First-principles data

- a-SiO2 with OH coverage of 4.1 nm⁻², Br atom (in Br2Hf; bonded to Hf; one of 2 alike) of the adsorbed product of the step O-H* + O-HfBr3* → (O)2HfBr2* + HBr (earlier: HfBr4 binds at O-H and loses Br as HBr), coverage = 0.69/nm2: PBEsol ΔSCF on r2SCAN+rVV10 geometries (remark: not checked against measurements; one small patch, and a learned potential made the glass; the surface is metastable, as it has a lower form; the product may have lower forms) core-level Br 3d5/2 binding-energy shift (relative to Br bonded to Hf in gaseous HfBr4) -0.66 eV
- adsorbate-free Cu (111) facet, Br atom (bonded to 3 Cu of the surface) of reacted HBr (split into Br (on Cu) and H (on Cu)), coverage = 1.14/nm2: r2SCAN ΔSCF on r2SCAN+rVV10 geometries (remark: not checked against measurements; other products may be lower) core-level Br 3d5/2 binding-energy shift (relative to Br bonded to H in gaseous HBr, after adding the adsorbate-free surface's work function) -3.79 eV, initial-state part of the Br 3d5/2 shift (relative to Br bonded to H in gaseous HBr, after adding the adsorbate-free surface's work function) 0.21 eV, final-state (screening) part of the Br 3d5/2 shift (relative to Br bonded to H in gaseous HBr, after adding the adsorbate-free surface's work function) -4.00 eV